{"formula": "chalcopyrite ZnGeN2", "xc": "r²SCAN", "average Bader charge of Zn [e]": 1.12, "average Bader charge of Ge [e]": 2.08, "average Bader charge of N [e]": -1.60}
{"formula": "Tl2FeSnF6", "sg": "Pmmn, orthorhombic", "xc": "r2SCAN+U", "average Bader charge of Tl [e]": 0.85, "average Bader charge of Fe [e]": 1.60, "average Bader charge of Sn [e]": 1.59, "average Bader charge of F [e]": -0.82}
{"formula": "Pd9Sn2Te", "sg": "P4/mmm, tetragonal", "xc": "r²SCAN", "average Bader charge of Pd [e]": -0.23, "average Bader charge of Sn [e]": 0.87, "average Bader charge of Te [e]": 0.28}
{"formula": "BaGe2Te4", "sg": "I4/m", "xc": "r2SCAN+rVV10", "average Bader charge of Ba [e]": 1.48, "average Bader charge of Ge [e]": 0.36, "average Bader charge of Te [e]": -0.55}
{"formula": "HfTiB4", "sg": "P6/mmm", "xc": "r²SCAN", "average Bader charge of Hf [e]": 1.65, "average Bader charge of Ti [e]": 1.55, "average Bader charge of B [e]": -0.80}
{"formula": "RbHg2InF8", "sg": "P-1, triclinic", "xc": "r²SCAN", "average Bader charge of Rb [e]": 0.92, "average Bader charge of Hg [e]": 1.33, "average Bader charge of In [e]": 2.19, "average Bader charge of F [e]": -0.72}
{"formula": "V2RhGe", "sg": "P2_1/m, monoclinic", "xc": "r²SCAN", "average Bader charge of V [e]": 0.80, "average Bader charge of Rh [e]": -1.08, "average Bader charge of Ge [e]": -0.52}
{"formula": "AgCoS2", "sg": "R-3m, rhombohedral", "xc": "r²SCAN", "average Bader charge of Ag [e]": 0.30, "average Bader charge of Co [e]": 0.82, "average Bader charge of S [e]": -0.56}
{"formula": "TiTaW2", "sg": "F-43m, cubic", "xc": "r²SCAN", "average Bader charge of Ti [e]": 1.15, "average Bader charge of Ta [e]": 0.37, "average Bader charge of W [e]": -0.76}
{"formula": "RbYbFeSe3", "sg": "Cmcm, orthorhombic", "xc": "r2SCAN+rVV10", "average Bader charge of Rb [e]": 0.82, "average Bader charge of Yb [e]": 1.62, "average Bader charge of Fe [e]": 0.93, "average Bader charge of Se [e]": -1.12}
{"formula": "Y3Si2S8Br", "sg": "C2/c", "xc": "r²SCAN", "average Bader charge of Y [e]": 2.08, "average Bader charge of Si [e]": 2.73, "average Bader charge of S [e]": -1.38, "average Bader charge of Br [e]": -0.69}
{"formula": "Zn", "sg": "P6_3/mmc, hexagonal", "xc": "r²SCAN", "average Bader charge of Zn [e]": 0.00}
{"formula": "ScHf2InN", "sg": "P4/mmm, tetragonal", "xc": "r²SCAN", "average Bader charge of Sc [e]": 1.42, "average Bader charge of Hf [e]": 1.15, "average Bader charge of In [e]": -1.62, "average Bader charge of N [e]": -2.11}
{"formula": "AsSe2", "sg": "C2/m", "xc": "r2SCAN+rVV10", "average Bader charge of As [e]": 0.60, "average Bader charge of Se [e]": -0.30}
{"formula": "La15FeGe9", "sg": "P6_3mc, hexagonal", "xc": "r²SCAN", "average Bader charge of La [e]": 1.21, "average Bader charge of Fe [e]": -1.16, "average Bader charge of Ge [e]": -1.87}
{"formula": "PbSc2NpO8", "sg": "Cmmm, orthorhombic", "xc": "r²SCAN", "average Bader charge of Pb [e]": 2.19, "average Bader charge of Sc [e]": 2.15, "average Bader charge of Np [e]": 2.85, "average Bader charge of O [e]": -1.17}